formula & symmetry & functional & mean distance from the Os site to its 6 nearest neighbours [Å] \\
\hline
MoOsSe$_{2}$Te$_{2}$ & P2/m & PBE & 2.594 \\
NiOsCl$_{6}$ & C2 & PBE+D3(BJ) & 2.336 \\